## Ni on the Si site at the coincidence interface between tetragonal WSi₂(110) and Ti-terminated TiN(111), one solute atom per 0.71 nm², matched at 4:9 surface cells, rotated by 0.2°, TiN strained by 1.2% and 0.4%
PBEsol results
remark: the same calculation in r2SCAN missed its lab check; an idealized interface, with no sites tried inside the TiN; the conductor would break within itself first
Rice-Wang change in cleavage work per impurity atom (negative when embrittling), impurity left on the TiN side of the cleaved interface: 1.20 eV

## W substituting for Si at the (101) twin boundary in MnP-type NiSi, one solute atom per 1.01 nm²
r2SCAN results
remark: not checked against measurements; the fracture surfaces are metastable; may depend strongly on the coverage
change in ideal work of separation per segregant atom, Rice-Wang thermodynamic model, segregant remaining at its as-fractured site (negative if embrittling): 0.34 eV
ΔW_sep (solute at its as-cleaved surface site): 0.05 J m-2
surface segregation energy from a substitutional site in bulk NiSi, solute left at its as-cleaved site (negative if bound): -1.05 eV

## Ni-substituting Cu at the [001] symmetric tilt Σ5 (210) grain boundary in CsCl-type NiAl, one solute atom per 0.73 nm²
RPBE results
remark: not checked against measurements
solute-induced change in the work of separation per solute atom in the Rice-Wang model, lowest-energy site on either fracture surface (negative = embrittling): -0.46 eV

## Mg segregated at the Σ7 (321)[1̄11] symmetric tilt grain boundary in fcc Rh, one solute atom per 0.81 nm²
PBEsol results
remark: only its sign in r2SCAN was checked against measurements
change in ideal work of separation per segregant atom, Rice-Wang thermodynamic model, segregant remaining at its as-fractured site (negative if embrittling): -0.29 eV